Within RPA@r2SCAN, PdCu2Si (Amm2, No. 38) is found to have an energy relative to the I4/mmm phase of 15.18 meV atom⁻¹.
Within DFT-LDA, Ir3Au (R-3m) (remark: doubtful: it includes the strain energy of another functional's geometry) is found to have an energy relative to the I4/mmm phase of -170.2 meV atom⁻¹.